Simulation summary

TaP [I41md], temperature: 300
functional: DFT-r2SCAN
remark: without scattering by electrons; metallic, and in good metals electrons carry most of the heat; the lattice part leaves out scattering by electrons, so may be too high
lattice thermal conductivity along the most conductive direction at 300 K (BTE, r2SCAN): 202.75 W m-1 K-1
κL (avg., isotopically pure, 300 K, r2SCAN-BTE): 163.91 W m-1 K-1
r2SCAN-BTE κl ∥ a at 300 K: 202.75 W m-1 K-1
lattice thermal cond. κ_latt ∥ b (T = 300 K, r2SCAN, Boltzmann eq.): 202.75 W m-1 K-1
lattice thermal conductivity along the c axis at 300 K (BTE, r2SCAN): 86.21 W m-1 K-1

ScGa(BO3)2 [R-3], temperature: 300, mass of: Ga, mass: 27.0
functional: Boltzmann equation in the hybrid HSE06, with Ga's mass set to 27
HSE06 Boltzmann-transport mean phonon thermal conductivity at 300 K with mass substitution on one element: 18.55 W m-1 K-1
largest eigenvalue of the κl tensor at 300 K (Peierls–Boltzmann equation, HSE06, mass of one species rescaled): 18.97 W m-1 K-1
smallest principal value of the HSE06 BTE lattice thermal conductivity tensor at 300 K with the mass of one element artificially altered: 17.70 W m-1 K-1
κph along the most conductive direction divided by κph along the least conductive at 300 K (Peierls–Boltzmann equation, HSE06, one element's mass artificially changed): 1.07
average isotopically pure lattice thermal conductivity at 300 K (BTE, HSE06, atomic mass of one element changed): 18.73 W m-1 K-1
HSE06-BTE average phonon linewidth normalized by frequency at 300 K with mass substitution on one element: 0.96 %

BiGaGe2Te6 [R3]
functional: r²SCAN+rVV10
enthalpy of formation: -0.17 eV per atom

Re2BeB2 [P4/mbm]
functional: DFT-r2SCAN
enthalpy of formation: -0.38 eV per atom

Li3LaTi2Nb2O12 [Pn-3]
functional: DFT-HSE06
theoretical band-gap energy: 3.68 eV

SrAgAs [P63/mmc]
functional: r²SCAN+rVV10
magnetization M: 0.00 μB/atom

Nd2CuSbSe5 [Pnma]
functional: r²SCAN+rVV10
remark: 4f moments left out
magnetization M: 0.00 μB/atom

Y2IrAlH12 [R3m]
functional: r²SCANh
enthalpy of formation: -0.47 eV per atom